{"formula": "Y4TeSe2", "sg": "R-3m", "xc": "PET-OMat-S (machine-learned potential)", "elastic stiffness c44 [GPa]": 43.48, "ν_VRH": 0.281}
{"formula": "LaIr4Ge6", "sg": "I-42m", "xc": "PET-OMat-S (machine-learned potential)", "elastic stiffness c44 [GPa]": 63.46, "ν_VRH": 0.355, "aggregate compressional wave velocity VP [km/s]": 4.313, "transverse elastic wave velocity in the polycrystal [km/s]": 2.046, "elastic Debye temperature θD [K]": 258.5}
{"formula": "Cs₂K₂CdAs₂", "sg": "#166", "xc": "SevenNet-l3i5 (machine-learned potential)", "elastic stiffness c44 [GPa]": 4.31, "maximum zone-centre vibrational frequency of the computational cell [cm^-1]": 247.7, "ν_VRH": 0.328, "aggregate compressional wave velocity VP [km/s]": 2.467, "transverse elastic wave velocity in the polycrystal [km/s]": 1.249, "elastic Debye temperature θD [K]": 117.0}
{"formula": "Ti₂IrSi₂", "sg": "#127", "xc": "SevenNet-0 (machine-learned potential)", "elastic stiffness c44 [GPa]": 53.84, "ν_VRH": 0.368, "aggregate compressional wave velocity VP [km/s]": 5.307, "transverse elastic wave velocity in the polycrystal [km/s]": 2.423, "elastic Debye temperature θD [K]": 331.4}
{"formula": "MgZnIn", "sg": "P-6m2", "xc": "PET-OMat-S (machine-learned potential)", "elastic stiffness c44 [GPa]": 9.03, "ν_VRH": 0.421, "aggregate compressional wave velocity VP [km/s]": 3.390, "transverse elastic wave velocity in the polycrystal [km/s]": 1.250, "elastic Debye temperature θD [K]": 152.7}
{"formula": "CsRbH₂Br₄", "sg": "#97", "xc": "DFT (r2SCAN)", "elastic stiffness c44 [GPa]": 4.72, "ν_VRH": 0.303, "aggregate compressional wave velocity VP [km/s]": 2.349, "transverse elastic wave velocity in the polycrystal [km/s]": 1.249, "elastic Debye temperature θD [K]": 129.5}
{"formula": "Pt₂PdNi₄", "sg": "#160", "xc": "PET-OMat-S (machine-learned potential)", "elastic stiffness c44 [GPa]": 62.71, "ν_VRH": 0.331, "aggregate compressional wave velocity VP [km/s]": 4.823, "transverse elastic wave velocity in the polycrystal [km/s]": 2.426, "elastic Debye temperature θD [K]": 343.5}
{"formula": "NaRhS2", "sg": "P-3m1", "xc": "hybrid DFT (HSE06)", "elastic stiffness c44 [GPa]": 29.62, "ν_VRH": 0.272, "aggregate compressional wave velocity VP [km/s]": 5.413, "transverse elastic wave velocity in the polycrystal [km/s]": 3.032, "elastic Debye temperature θD [K]": 385.6}
{"formula": "Hf₄AuGaN₂", "sg": "#187", "xc": "MACE-MPA-0 (machine-learned potential)", "elastic stiffness c44 [GPa]": 67.04, "ν_VRH": 0.307, "aggregate compressional wave velocity VP [km/s]": 4.168, "transverse elastic wave velocity in the polycrystal [km/s]": 2.200, "elastic Debye temperature θD [K]": 293.0}
{"formula": "TaMoO₄", "sg": "#109", "xc": "PET-OMat-S (machine-learned potential)", "remark": "doubtful: it relaxed to a cell whose proportions differ from the given one's by over 8%", "elastic stiffness c44 [GPa]": 82.75, "ν_VRH": 0.318, "aggregate compressional wave velocity VP [km/s]": 6.446, "transverse elastic wave velocity in the polycrystal [km/s]": 3.329, "elastic Debye temperature θD [K]": 478.9}
{"formula": "Co₆Pd", "sg": "#139", "xc": "MEAM (force field)", "elastic stiffness c44 [GPa]": 117.6, "ν_VRH": 0.298, "aggregate compressional wave velocity VP [km/s]": 6.061, "transverse elastic wave velocity in the polycrystal [km/s]": 3.252, "elastic Debye temperature θD [K]": 477.0}
{"formula": "HfIr₅Al₄", "sg": "#123", "xc": "PET-OMat-S (machine-learned potential)", "elastic stiffness c44 [GPa]": 93.58, "ν_VRH": 0.293, "aggregate compressional wave velocity VP [km/s]": 5.061, "transverse elastic wave velocity in the polycrystal [km/s]": 2.737, "elastic Debye temperature θD [K]": 373.6}